First-principles data

KBaScPoO6 in F-43m by HSE06 → calculated direct gap Eg^dir 2.69 eV
Mo3ReAsTe7 in Pm by r2SCANh → calculated direct gap Eg^dir 0.35 eV, density 7.12 g/cc
SrLaCuGaO5 in Cm, monoclinic by HSE06 → calculated direct gap Eg^dir 3.72 eV, calculated Eg (with SOC) 2.99 eV
CaHf2GeO7 in Cmcm, orthorhombic by HSE06 → calculated direct gap Eg^dir 6.26 eV, calculated Eg (with SOC) 6.13 eV
NbS2Br2 in C2/m by HSE06 → calculated direct gap Eg^dir 2.42 eV
magnesium metastannate in R3c, rhombohedral by HSE06 → calculated direct gap Eg^dir 4.26 eV, calculated Eg (with SOC) 4.14 eV; vs lab value: MgSnO3 (phase not stated): optical gap = 3.38 eV (film, direct allowed, spray-deposited from 1:1 Mg:Sn solution, annealed at 500 C, Tauc plot)
(NH4)3CsSn4Cl12 in P1, triclinic by HSE06 → calculated direct gap Eg^dir 3.25 eV, calculated Eg (with SOC) 3.14 eV
NbW2S5Cl in P-3m1, trigonal by HSE06+D3 → calculated direct gap Eg^dir 1.27 eV, density 7.04 g/cc
Ac6PdI10 in P-1, triclinic by HSE06 → calculated direct gap Eg^dir 0.42 eV
Cu2SiTe2Se in Cc, monoclinic by HSE06 → calculated direct gap Eg^dir 0.76 eV, calculated Eg (with SOC) 0.64 eV
K2Ba2Te3 in I213, cubic by HSE06 → calculated direct gap Eg^dir 2.98 eV
Mn2Ge3O8 in P4332, cubic by HSE06 → calculated direct gap Eg^dir 3.78 eV, density 5.15 g/cc, energy above the convex hull of competing phases 11 meV/atom